[HISS] 4H-SiC in No. 186, vacancy–P complex (V_C–P_Si), C(k) and Si(k) sites, spin moment 1 μB in the +2 charge state and 0 μB in the +1 charge state, with the +1 state in a metastable geometry (remark: such values missed their lab check): photon energy of vertical emission on electron capture at charge +2, if radiative = 1.91 eV, optical ionization energy (vertical) for electron detrapping from charge +1 = 2.89 eV, vertical emission energy for radiative capture of a hole by the defect in charge state +1 = 0.79 eV, vertical optical transition energy for hole ionization at q = +2 = 1.77 eV